crystal, space group, theory, remark, net magnetization [μ_B/atom]
cubic Na3PSe4, I-43m, DFT-r2SCAN, -, 0.0
monoclinic BiKO2, "C2/c, no. 15", DFT-PBEsol, -, 0.0
rhombohedral ZrInS2, "R-3m, no. 166", DFT-PBE, -, 0.0
CsAgP2O6, C2, DFT-r2SCAN, -, 0.0
rhombohedral In3AsSe2S, "R3m, no. 160", HSE06+D3, -, 0.0
Yb2InN, Cmcm, DFT-r2SCAN, the magnetic order is undecided, 0.1
orthorhombic GaFe4B4, "Immm, no. 71", DFT-r2SCAN, -, 0.8
LiTiIr2, I4/mmm, DFT-r2SCAN, -, 0.0
cubic PtZrSi, "F-43m, no. 216", DFT-r2SCAN, -, 0.0
CoIrP, F-43m, DFT-r2SCAN, -, 0.0
orthorhombic InZnPS, "Pmn2_1, no. 31", DFT-HSE06, -, 0.0
CsNbN2, Fd-3m, DFT-r2SCAN, -, 0.0
hexagonal Al2Pt3Sr, "P6/mmm, no. 191", DFT-PBEsol, -, 0.0
cubic ordered RbHg0.5Cd0.5Br3, "Fm-3m, no. 225", r2SCAN+rVV10, -, 0.0
Li2LaAl, Fm-3m, DFT-r2SCAN, -, 0.0
monoclinic Al2Mo3Si4, "C2, no. 5", DFT-r2SCAN, -, 0.0
trigonal Bi2CsClF6, "P-3m1, no. 164", r2SCAN+rVV10, -, 0.0
orthorhombic MgSrSi, "Pnma, no. 62", DFT-r2SCAN, -, 0.0
rhombohedral ordered PbTe0.5Se0.5, "R-3m, no. 166", HSE06+D3, -, 0.0
tetragonal Ga2MgTe4, "I-4, no. 82", r2SCAN+rVV10, -, 0.0
triclinic CH5B5, "P-1, no. 2", r2SCAN+rVV10, -, 0.0
trigonal CdGe5Te6, "P3m1, no. 156", r2SCAN+rVV10, -, 0.0
triclinic Hg5O2, "P-1, no. 2", rev-vdW-DF2, -, 0.0
tetragonal SnAlAgSe4, "I-4, no. 82", r2SCAN+rVV10, -, 0.0
monoclinic Al4CrO10H5, "Cm, no. 8", r2SCAN+rVV10, -, 0.0
Mg2Pd, I4/mmm, r2SCAN+rVV10, -, 0.0
CaPtCd, Pnma, DFT-r2SCAN, -, 0.0
orthorhombic CaTeO3, "Pnma, no. 62", DFT-r2SCAN, -, 0.0
tetragonal NiCaNa3Ge, "P4/nmm, no. 129", DFT-r2SCAN, -, 0.0
KSCl5, C2, DFT-HSE06, -, 0.0
CaMnCdP2, P21/m, r2SCAN+rVV10, -, 0.0
LaBiO2Se, I4mm, DFT-r2SCAN, -, 0.0